DFT results

Ti₅B₄C₃ (space group P-3m1, no. 164) | r2SCAN | incompressibility: 257 GPa
InGa₃N₄(10-10) slab (space group P6₃mc, no. 186), alternate slab termination | r2SCAN | surface formation energy: 1.71 J/m²
WSeS (space group P-6m2, no. 187) | r2SCAN+rVV10 | modulus of elasticity in shear: 41 GPa | Young's modulus (Y): 98 GPa
Zn₂Sn₃O₈ (space group C2/m, no. 12) | r2SCAN | fraction of the positive contribution to thermal expansion canceled by modes with negative Grüneisen parameters at 300 K (r2SCAN): 7 % | orientationally averaged coefficient of linear thermal expansion α_L at 300 K from fully quasiharmonic r²SCAN calculations: 5.6 ×10⁻⁶ K⁻¹
SmAcBe₂O₅ (space group C2, no. 5) | HSE06 (remark: 4f levels left out) | computed smallest direct gap: 5.84 eV | computed band gap with SOC: 5.80 eV
MgNb6O16 (space group Cm), temperature: 300 | r2SCAN | lattice contribution to the c-axis thermal conductivity at 300 K from Boltzmann transport theory at the r2SCAN level: 4.16 W/mK
CuFeSe2 (space group P-4m2) | r2SCAN | density: 5.46 g/cc | energy relative to competing phases: 31 meV atom⁻¹ | cohesion energy: 3.76 eV per atom [experimental value: CuFeSe2 (eskebornite, Pm-3m): density 5.35 g/cm³ (directly measured)]
Sc₂Hf₂C₃Cl₂ (space group P-3m1, no. 164) | r2SCAN | net spin moment: 0.00 Bohr magnetons per atom
YZr₂N₃ (space group P4/nmm, no. 129) | isotropic Eliashberg theory in PBEsol | isotropic Migdal–Eliashberg critical temperature: 7.2 K
Li₃Ti₄O₈ (space group P-4m2, no. 115) | r2SCAN | formation energy: -2.96 eV per atom
SrThP₂ (space group R-3m, no. 166) | r2SCAN+rVV10 | minimum optical phonon frequency at q = 0: 97 cm-1 | ω_max(Γ) with LO–TO splitting: 301 cm-1 | mean infrared-active phonon frequency: 176 cm-1
NaCaSnBrCl₄ (space group Cm, no. 8) | a fit to the RPA's screening (on r2SCAN's bands) | inverse screening length μ: 1.13 Å⁻¹
Ga₂O₂NCl₅ (space group P-1, no. 2) | r2SCAN+rVV10 | V/N: 24.7 Å³ per atom
CaTe2 (space group Pa-3) | r2SCAN | incompressibility: 32 GPa
Ta4As3 (space group C2/m) | r2SCAN+rVV10, for the best-conducting or the mean polarisation (remark: above a zero of ε1 at 1.87 eV that is too damped to count) | energy ħω_pl of the lowest plasma resonance (highest-conductivity or mean polarisation): 20.80 eV
Rb₂Zn₂P₂Cl(105) slab (space group I4/mmm, no. 139) | PBEsol | WF: 3.97 eV
SiO₂(010) slab (space group P2₁2₁2₁, no. 19) | r2SCAN | surface formation energy: 2.00 J/m² [experimental value: SiO2 (amorphous): mean surface energy 0.259 J/m² (296 K, heat of solution)]
chalcopyrite GaAlAs₂ | HSE06 | V/N: 22.9 Å³ per atom
Ti₃Ni₂Sn₃ (space group P3m1, no. 156) | r2SCAN+rVV10 | computed VBM–CBM gap: 0.00 eV
Mn₂TaAl (space group Fm-3m, no. 225) | r2SCAN | density: 9.06 g/cc | electronic density of states at the Fermi level N(E_F): 0.56 per eV per atom
MgAl₂Zr₇N₁₁ (space group Cm, no. 8) | PBEsol | density: 5.69 g/cc | energy relative to competing phases: 61 meV atom⁻¹ | electronic density of states at the Fermi level N(E_F): 0.19 per eV per atom
Sc₃HfN₄ (space group Cmmm, no. 65) | r2SCAN, from the Fermi surface | average Drude plasma frequency: 5.16 eV
La₃Au₃Bi₃As (space group R3c, no. 161) | HSE06 | computed VBM–CBM gap: 0.82 eV
LiLuF₄ (space group I4₁/a, no. 88), temperature: 300 | HSE06 | BTE-calculated κ_latt in the direction of easiest heat flow at 300 K (DFT-HSE06): 5.45 W/mK | HSE06-BTE average κ_lat at 300 K with no isotope scattering: 4.80 W/mK | Γ_4ph/Γ_total of heat-carrying modes (300 K, BTE, HSE06): 6.0 % | phonon mean-free-path at a normalised accumulated thermal conductivity of 0.5 at 300 K (Peierls–Boltzmann equation, HSE06): 34.5 nm | lattice contribution to the a-axis thermal conductivity at 300 K (HSE06 + BTE): 4.45 W/mK | κ_L along b at 300 K (BTE, HSE06): 4.45 W/mK [experimental value: thermal conductivity 5 W/(m K) (in the basal plane, 300 K)]
BaSr₃In₆Ga₂Ge₁₅(01-12) slab (space group R3, no. 146) | r2SCAN (remark: perhaps lowered by a distortion) | surface formation energy: 0.69 J/m²
LiFe₂CrRh₂O₈ (space group P4₃2₁2, no. 96) | r2SCAN+U | modulus of elasticity in shear: 65 GPa | Young's modulus (Y): 176 GPa
KAu (space group Fm-3m, no. 225) | r2SCAN+rVV10 | largest principal effective mass of holes: 1.98 m0 | energy separation to the next band at the valence band maximum: 1.05 eV | minimum VB1–VB2 splitting over states near the VBM: 0.96 eV | absolute VBM offset between spin channels: 0.00 eV
NiPtO₃ (space group P2₁/c, no. 14) | r2SCAN+U | density: 9.88 g/cc | energy relative to competing phases: 33 meV atom⁻¹
HfGeO4 (space group I41/amd), temperature: 300 | Boltzmann equation in r2SCAN | r2SCAN BTE lattice thermal conductivity at 300 K, averaged over x, y and z: 12.95 W/mK | lattice contribution to the thermal conductivity along the least conducting axis at 300 K, calculated by solving the BTE with the r²SCAN functional: 12.25 W/mK | anisotropy factor κ_lat(max)/κ_lat(min) at T = 300 K from the BTE with the r2SCAN meta-GGA: 1.17 | average relative linewidth ⟨Γ/ω⟩ at 300 K from the r2SCAN phonon Boltzmann equation: 1.37 % | fraction of the phonon thermal conductivity carried by interband tunneling at 300 K (r2SCAN BTE): 2.86 %
PbIn₂S₄ (space group Pnma, no. 62) | r2SCAN, of the electrons alone, at long wavelengths | birefringence magnitude: 0.016 | real part of the refractive index: 3.024
NbVO₅ (space group P4/n, no. 85), temperature: 300 | Boltzmann equation in PET-MAD, on a structure that the potential relaxed and DFT didn't | isotropic average of the lattice thermal conductivity κ_l at 300 K from MLP-based BTE calculations: 4.60 W/mK | κ_L along the highest-κ_L direction (BTE, MLIP, 300 K): 5.39 W/mK | lowest principal lattice thermal conductivity (LTC) at 300 K from a phonon BTE calculation with a machine learning potential (MLP): 3.03 W/mK | lattice thermal conductivity anisotropy ratio κ_max/κ_min at 300 K (BTE, machine-learned potential): 1.78 | orientation-averaged phonon thermal conductivity at 300 K excluding phonon-isotope scattering (BTE with MLIP force constants): 4.61 W/mK | average phonon linewidth as a percentage of frequency at 300 K from a BTE calculation with a machine learning potential (MLP): 2.89 %
Lu3GeS2 (space group Immm) | r2SCAN | density: 8.75 g/cc | energy relative to competing phases: -10 meV atom⁻¹ | cohesion energy: 5.59 eV per atom | electronic density of states at the Fermi level N(E_F): 0.23 per eV per atom